Formula	Space group	Theory	Bulk elastic modulus [GPa]
CsCl-type YAu	-	r²SCAN	95
Pt2Mo-type MoNi₂	Immm, orthorhombic	r2SCAN+rVV10	264
orthorhombic Ba₃Al₂Sn₂	Immm, orthorhombic	r²SCAN	33
rhombohedral Cd₅SeS₄	R3m, rhombohedral	r2SCAN+rVV10	61
Sc3Ge4	Cmcm	r2SCAN+rVV10	93
elpasolite CLLC	-	r2SCAN+rVV10	25
orthorhombic BiIn₂Te₃	Immm, orthorhombic	r²SCAN	40
monoclinic Ag₂In₂Te₃S	C2, monoclinic	r2SCAN+rVV10	45
tetragonal AuSn₃	I4̄2m, tetragonal	r2SCAN+rVV10	63
tetragonal RuPt₃	P4/nmm, tetragonal	r²SCAN	286
Mg2ZnO3	Immm	r2SCAN+rVV10	178
monoclinic Y₅UN₆	C2/m, monoclinic	PBEsol	181